First-principles data

| Formula | Space group | Method | Result |
|---|---|---|---|
| C6H5BKN3 | P-1 | r²SCAN+rVV10 | electron density of states mass 6.7 m_e; effective density of conduction states at 300 K 4.3e+20 per cm³; distance to the next conduction band 0.00 eV; hole mass 33 m_e; hole density of states mass 14 m_e; effective density of valence states at 300 K 1.3e+21 per cm³ |
| Ba3Y2WO9 | Immm | DFT (r2SCAN) | electron density of states mass 3.3 m_e; effective density of conduction states at 300 K 1.5e+20 per cm³; distance to the next conduction band 0.05 eV; hole mass 0.82 m_e; hole density of states mass 5.6 m_e; effective density of valence states at 300 K 3.3e+20 per cm³ |
| Cs<sub>2</sub>K<sub>3</sub>OsO<sub>6</sub> | C2/m | DFT (r2SCAN) | electron density of states mass 7.3 m_e; effective density of conduction states at 300 K 5e+20 per cm³; distance to the next conduction band of its spin 0.00 eV; hole mass 14 m_e; hole density of states mass 16 m_e; effective density of valence states at 300 K 1.6e+21 per cm³ |
| RbLiNbF<sub>6</sub> | P-31c | DFT (r2SCAN) | electron density of states mass 23 m_e; effective density of conduction states at 300 K 2.8e+21 per cm³; distance to the next conduction band of its spin 0.00 eV; distance to the conduction bottom of the other spin 0.45 eV; hole density of states mass 28 m_e; effective density of valence states at 300 K 3.8e+21 per cm³ |
| TbMgInCl<sub>6</sub> | P-31c | r²SCAN+rVV10 | electron density of states mass 5.3 m_e; effective density of conduction states at 300 K 3e+20 per cm³; distance to the next conduction band 0.00 eV; hole mass 1.0 m_e; hole density of states mass 1.0 m_e; effective density of valence states at 300 K 2.5e+19 per cm³ |
| M′-type SmTaO<sub>4</sub> | - | DFT (r2SCAN) | electron density of states mass 2.6 m_e; effective density of conduction states at 300 K 1.1e+20 per cm³; distance to the next conduction band 0.17 eV; hole mass 2.1 m_e; hole density of states mass 2.2 m_e; effective density of valence states at 300 K 8.2e+19 per cm³ |
| CsNdTe<sub>2</sub> | R-3m | r²SCAN+rVV10 | electron density of states mass 1.2 m_e; effective density of conduction states at 300 K 3.4e+19 per cm³; distance to the next conduction band 2.01 eV; hole mass 0.56 m_e; hole density of states mass 1.1 m_e; effective density of valence states at 300 K 2.9e+19 per cm³ |
| ZnMn<sub>2</sub>(PO<sub>4</sub>)<sub>2</sub>·H<sub>2</sub>O | P2<sub>1</sub>/c | r²SCAN+U | electron density of states mass 0.48 m_e; effective density of conduction states at 300 K 8.4e+18 per cm³; distance to the next conduction band of its spin 1.23 eV; hole mass 31 m_e; hole density of states mass 15 m_e; effective density of valence states at 300 K 1.5e+21 per cm³ |